Crystal  Space group  Case  Functional  Gaps to the conduction edge at other points (M) [eV]
HgS0.5Te0.5  P3221, trigonal  random substitutional alloy  HSE06  1.65